interstitial O near the interface of HfO2/SiO2 on Si(001), 0.6 Å into the Si from interface 1, the upper (001) face of Si against SiO2, bonded to 2 Si at charge 0, bonded to 2 Si at charge -2 / TASK (remark: one site in one model; one charge is only metastable; its rebonding leaves an atom further out short of a bond; not converged with the cell's size; its depth differs with its charge; the same calculation in HSE06 missed its lab check) / thermodynamic transition level ε(-1/-2) relative to the Si valence band maximum: 1.10 eV
an N vacancy near the interface of Si3N4 on Si(111), 3.6 Å into the amorphous Si3N4 from interface 2, at a site bonded to 3 Si / HSE06 hybrid DFT (remark: one site in one model; one charge is only metastable; includes a wider rearrangement of the stack; the carrier is trapped on other atoms nearby; its rebonding leaves an atom further out short of a bond; not converged with the cell's size; this method missed its lab check) / thermodynamic transition level ε(+1/0) relative to the Si valence band maximum: 1.42 eV / Ec − E(+1/0), Si: -0.30 eV